First-principles data

Formula  Case  Functional  Remark  Result
CH3CH(CH3)NCCH3* on Si-terminated CoSi2(111)  -  rev-vdW-DF2  -  Bader charge on the adsorbate (net) -0.61 e; adsorbate-induced work function change, one adsorbate per 1.12 nm² -1.06 eV; highest adsorbate normal-mode frequency (harmonic approximation) 3025 cm^-1
Ni(PF3)2 on the Ni/Si-terminated NiSi(010) surface (b < a < c setting)  -  rev-vdW-DF2  -  Bader charge on the adsorbate (net) -0.36 e; adsorbate-induced work function change, one adsorbate per 1.16 nm² 0.28 eV; highest adsorbate normal-mode frequency (harmonic approximation) 841 cm^-1
Ga(CH3)3/GaN(10-10) (clean surface)  coverage 1.01 per nm², intact  r2SCAN+rVV10  at best metastable, as a reacted form is lower in r2SCAN+rVV10  Bader charge on the adsorbate (net, positive for electron loss) -0.09 e; adsorbate-induced shift of the vacuum level 0.15 eV
ZrCl4 adsorbed on hydroxylated hexagonal La2O3(0001) with 10.0 OH per nm²  coverage 0.83 per nm², intact  r2SCAN+rVV10  one of several forms of this termination; the surface is metastable, as it has a lower form; a bond of the surface opens  Bader charge on the adsorbate (net, positive for electron loss) -0.36 e; adsorbate-induced shift of the vacuum level 2.07 eV
COOH adsorbed on the (0001) face of ruthenium with an existing adlayer of 1.3 EtCp/nm²  1.59 nm² cell  rev-vdW-DF2  -  Bader charge on the adsorbate (net) -0.47 e; change in surface work function after adsorption 0.09 eV; highest adsorbate normal-mode frequency (harmonic approximation) 3510 cm^-1
GaCl3 adsorbed on bare W(110)  coverage 0.88 per nm², intact  r2SCAN+rVV10  at best metastable, as a reacted form is lower in r2SCAN+rVV10  Bader charge on the adsorbate (net, positive for electron loss) -0.85 e; Φ(with adsorbate) − Φ(without adsorbate) -0.07 eV
B2H6 adsorbed on bare amorphous InGaZnO4  coverage 0.86 per nm², intact  r2SCAN+rVV10  one small patch, and a learned potential made the glass; at best metastable, as a reacted form is lower in r2SCAN+rVV10  Bader charge on the adsorbate (net, positive for electron loss) 0.05 e; adsorbate-induced shift of the vacuum level -0.40 eV
SiH2CH3 adsorbed on Mo/Si-terminated tetragonal MoSi2(110)  -  rev-vdW-DF2  -  Bader charge on the adsorbate (net) -0.15 e; adsorbate-induced work function change, one adsorbate per 1.25 nm² -0.13 eV; highest adsorbate normal-mode frequency (harmonic approximation) 3020 cm^-1
HfCl4 on an AlN(0001) slab with OH on three out of four top Al atoms and H2O on the others  coverage 1.00 per nm², intact  r2SCAN+rVV10  the slab has an unscreened polarization field; the surface is metastable, as it has a lower form; at best metastable, as a reacted form is lower in r2SCAN+rVV10; a bond of the surface opens  Bader charge on the adsorbate (net, positive for electron loss) -0.08 e; adsorbate-induced shift of the vacuum level 1.96 eV
NH on Al/Ir-terminated IrAl(110)  -  rev-vdW-DF2  -  Bader charge on the adsorbate (net) -1.26 e; adsorbate-induced work function change, one adsorbate per 1.02 nm² -0.33 eV; highest adsorbate normal-mode frequency (harmonic approximation) 3390 cm^-1
H2S adsorbed on a β-Si3N4(10-10) surface terminated with 4.5 NH2 nm⁻² and 4.5 NH nm⁻²  coverage 0.76 per nm², intact  r2SCAN+rVV10  -  Bader charge on the adsorbate (net, positive for electron loss) -0.04 e; adsorbate-induced shift of the vacuum level 0.29 eV
Ir(CH2CHCH2)(CH2CHCH)/IrSi(011), Si-terminated, axes b < a < c  -  rev-vdW-DF2  -  Bader charge on the adsorbate (net) -1.45 e; adsorbate-induced work function change, one adsorbate per 1.57 nm² -0.45 eV; highest adsorbate normal-mode frequency (harmonic approximation) 3112 cm^-1
N2H4 on clean NiAl(110)  coverage 1.08 per nm², intact  r2SCAN+rVV10  -  Bader charge on the adsorbate (net, positive for electron loss) -0.07 e; Φ(with adsorbate) − Φ(without adsorbate) -0.54 eV
CH3C(CH)OH adsorbed on Rh(211)  -  rev-vdW-DF2  -  Bader charge on the adsorbate (net) -0.08 e; adsorbate-induced work function change, one adsorbate per 1.07 nm² -0.45 eV; highest adsorbate normal-mode frequency (harmonic approximation) 3250 cm^-1
CHCHCHCHC adsorbed on Ir(211)  -  rev-vdW-DF2  -  Bader charge on the adsorbate (net) -0.54 e; adsorbate-induced work function change, one adsorbate per 1.09 nm² -0.58 eV; highest adsorbate normal-mode frequency (harmonic approximation) 3056 cm^-1
CCN adsorbed on Si-terminated MnP-type RhSi(011) (axes b < a < c)  -  rev-vdW-DF2  -  Bader charge on the adsorbate (net) -1.58 e; adsorbate-induced work function change, one adsorbate per 1.58 nm² 0.14 eV; highest adsorbate normal-mode frequency (harmonic approximation) 1815 cm^-1